First-principles data

We ran r²SCAN on LiGeReO6 (space group P312, no. 149) and found that its density is 6.01 g/cm^3, its decomposition energy (negative if stable) is 219 meV/atom and its E_coh per atom is 5.06 eV atom⁻¹.
We ran r²SCAN on Mg3(SO4)2(TeO3) (space group P1) and found that its density is 2.87 g/cm^3 and its E_coh per atom is 4.62 eV atom⁻¹.
When sodium triborate (space group C2221, no. 20) (no spin) is calculated with r2SCAN+rVV10, the density is 2.66 g/cm^3 and the E_coh per atom is 6.37 eV atom⁻¹. Experiment gives (Na2O)0.25(B2O3)0.75 (alloy, amorphous) a density of 2.266 g/cm³ (annealed glass, batch composition, Archimedes in kerosene).
When Co3OF4 (space group Cmcm, no. 63) is calculated with r2SCAN+U, the density is 4.44 g/cm^3 and the decomposition energy (negative if stable) is 78 meV/atom.